DFT results

According to DFT-PBEsol, HfNbCr2Mo4 (P4/mmm) (+2% uniaxial strain along [001]) (remark: doubtful: the average over energy may be far from the value at the Fermi level itself, and can even change the other way) has a density of states within about 0.2 eV of the Fermi level of 0.713 states/eV per atom. According to DFT-PBE, Fe3AlB (Pm-3m) has a density of states within about 0.2 eV of the Fermi level of 0.692 states/eV per atom, a spin polarisation near the Fermi level of -67.15 % and a largest spin moment on one atom of 1.460 μB. At the DFT-r2SCAN level, WMo5 (C2/m) (+1% (100) biaxial strain) shows a density of states within about 0.2 eV of the Fermi level of 0.523 states/eV per atom, an energy relative to the unstrained cell of 4.221 meV/atom and a mean in-plane stress, positive in tension of 4.446 GPa. At the LAK level, Eu2ZrTiO6 (P4/mmm) (remark: doubtful) shows a density of states within about 0.2 eV of the Fermi level of 0.332 states/eV per atom and a spin polarisation near the Fermi level of 85.10 %. According to PBE+D3(BJ), 1T'-TaTe2 (C2/m) (+1% uniaxial strain along [100]) has a density of states within about 0.2 eV of the Fermi level of 0.353 states/eV per atom, an energy relative to the unstrained cell of 0.420 meV/atom and a uniaxial stress, positive in tension of 0.553 GPa. At the vdW-DF2 level, TiOsP (P-62m) (remark: doubtful: the average over energy may be far from the value at the Fermi level itself, and can even change the other way) shows a density of states within about 0.2 eV of the Fermi level of 0.764 states/eV per atom. According to DFT-PBEsol, ZrTiN2 (P4/mmm) (+1% [001] uniaxial strain) has a density of states within about 0.2 eV of the Fermi level of 0.413 states/eV per atom, an energy relative to the unstrained cell of 1.784 meV/atom and a uniaxial stress, positive in tension of 5.082 GPa. According to SCAN, CdSb (P4/mmm) has a density of states within about 0.2 eV of the Fermi level of 0.452 states/eV per atom. At the DFT-PBE level, HfZr3C4 (Pm-3m) (ε_biax = +2.4% in the (110) plane, all other strains zero) shows a density of states within about 0.2 eV of the Fermi level of 0.146 states/eV per atom. At the DFT-PBEsol level, Ta2W2MoN5 (C2) shows a density of states within about 0.2 eV of the Fermi level of 0.407 states/eV per atom. According to vdW-DF-cx, AuZn2 (I4/mmm) has a density of states within about 0.2 eV of the Fermi level of 0.234 states/eV per atom and a mean Fermi velocity of 12.05 10⁵ m/s. According to DFT-PBEsol, RuCoAl2 (P4/mmm) (ε_biax = -2.4% in the (001) plane, all other strains zero) has a density of states within about 0.2 eV of the Fermi level of 0.519 states/eV per atom, a mean Fermi velocity of 4.179 10⁵ m/s, an energy relative to the unstrained cell of 22.14 meV/atom and a mean in-plane stress, positive in tension of -12.45 GPa. According to PBE+SOC, SnHgSeTe (Pmm2) (ε = +4.5% along [010], all other strain components zero) has a density of states within about 0.2 eV of the Fermi level of 0.175 states/eV per atom, a mean Fermi velocity of 5.786 10⁵ m/s, an energy relative to the unstrained cell of 15.49 meV/atom and a uniaxial stress, positive in tension of 3.307 GPa. At the DFT-r2SCAN level, TiMoS3 (P21/m) (-2.25% biaxial strain in the (001) plane, other dimensions held) shows a density of states within about 0.2 eV of the Fermi level of 0.326 states/eV per atom, an energy relative to the unstrained cell of 13.52 meV/atom and a mean in-plane stress, positive in tension of -5.660 GPa. At the DFT-r2SCAN level, HfMoN2 (P-3m1) (+2% (0001) biaxial strain) shows a density of states within about 0.2 eV of the Fermi level of 0.296 states/eV per atom and a mean Fermi velocity of 3.935 10⁵ m/s. According to AM05, MnFeAl2Sn2 (P-4m2) (-3.6% (001) biaxial strain) has a density of states within about 0.2 eV of the Fermi level of 0.703 states/eV per atom, a spin polarisation near the Fermi level of -47.90 %, a largest spin moment on one atom of 2.002 μB, an energy relative to the unstrained cell of 31.91 meV/atom and a mean in-plane stress, positive in tension of -9.242 GPa.